First-principles data

With DFT-PBEsol, we obtain for Na2ZnSnSe4 in I-42m a hole effective mass (harmonic mean over directions) of 1.310 m_0, a GH of 4.96 GPa, a VRH-averaged elastic modulus E of 14.16 GPa, a c11 of 38.08 GPa, a c12 of 34.58 GPa and a c13 of 24.49 GPa.
Calculations on Sn3PtS4Se2Te2 in P1, No. 1 with rVV10 yield a hole effective mass (harmonic mean over directions) of 0.235 m_0, a GH of 18.18 GPa, a VRH-averaged elastic modulus E of 46.84 GPa, a highest phonon frequency at q = 0 for the cell used in the calculation of 270.8 cm⁻¹, an enthalpy of mixing ΔH_mix from the Cm end members Pt2S2SeTe and Sn2S2SeTe of -35.17 meV/atom and a Hill-averaged Poisson ratio of 0.288.
With SCAN, we obtain for MgCd3Zn2Se6 in P3m1, No. 156 a hole effective mass (harmonic mean over directions) of 0.371 m_0.
With DFT (r2SCAN), we obtain for Y4Si3GeO14 in Pm, No. 6 (remark: doubtful) a hole effective mass (harmonic mean over directions) of 4.586 m_0.
With OFR2, we obtain for AgTeS in P1, No. 1 a hole effective mass (harmonic mean over directions) of 0.847 m_0.
With DFT-PBEsol, we obtain for CsLiMgS2 in C2/m, No. 12 (remark: doubtful) a hole effective mass (harmonic mean over directions) of 1.278 m_0.
Calculations on LaGaIn2O6 in R-3, No. 148 with DFT-PBEsol (remark: doubtful) yield a hole effective mass (harmonic mean over directions) of 1.685 m_0.
With DFT (r2SCAN), we obtain for Al6C3TeS2 in C2, No. 5 (remark: doubtful: the gap is so narrow that the bands may be inverted) a hole effective mass (harmonic mean over directions) of 0.398 m_0.
Calculations on CuAgZnSiSe4 in I-4, No. 82 with TASK yield a hole effective mass (harmonic mean over directions) of 0.460 m_0.
Calculations on Bi2Sb4O8Te in P-1 with DFT (r2SCAN) (remark: doubtful: two programs disagree under PBEsol) yield a hole effective mass (harmonic mean over directions) of 0.865 m_0.
With TASK, we obtain for CuGaS2 in R-3m a hole effective mass (harmonic mean over directions) of 0.683 m_0. In experiments on CuGaS2 (chalcopyrite, I-42d), the hole mass is 0.69 m_e.
Calculations on KRbH2F4 in I422 with vdW-DF2 (remark: doubtful) yield a hole effective mass (harmonic mean over directions) of 5.138 m_0.
Calculations on NaTlS in P4/nmm, No. 129 with vdW-DF2 (remark: doubtful) yield a hole effective mass (harmonic mean over directions) of 0.921 m_0.
With DFT-PBEsol, we obtain for Ga5AlSb6 in C222, No. 21 (remark: doubtful: the gap is so narrow that the bands may be inverted) a hole effective mass (harmonic mean over directions) of 0.039 m_0.
With N12, we obtain for LiAgGa2Se3Te in P1, No. 1 a hole effective mass (harmonic mean over directions) of 0.353 m_0.
With DFT (LDA), we obtain for BeGeN2 in I-42d, No. 122 a hole effective mass (harmonic mean over directions) of 0.565 m_0.